[r²SCAN] Mg4Y6AlZn (P2/m), periodic 1/1 multilayer: average distance between Al and its 8 nearest neighbours = 3.217 Å, average distance between Zn and its 8 nearest neighbours = 3.199 Å
[r²SCAN] Pd2AlCu (Pmma), 4 + 4 superlattice: average distance between Al and its 8 nearest neighbours = 2.613 Å